Computed values

Q: What does a learned potential, which relaxed it where DFT didn't give for LaBa2P2 (P-3m1)?
A: The relaxed volume (MLIP only) is 38.44 Å3/atom, the formation energy after relaxation with a machine-learned potential only is -1.255 eV per atom and the MLIP hull distance at the MLIP-optimized geometry is 47 meV per atom.

Q: What does r2SCAN give for sodium aluminate (NaAlO2) (Pbca)?
A: The ΔHf is -2.80 eV per atom.
In experiments on NaAlO2 (Pna21), the formation enthalpy is -1136 kJ/mol (298 K).

Q: What does r2SCAN+rVV10 give for Li3AlBr6 (R3)?
A: The volume per atom is 22.8 Å3/atom.

Q: What does r2SCAN give for Lu4Na7Rb5F24 (P21) (remark: without LO-TO splitting)?
A: The ω_max(Γ) is 527 cm^-1.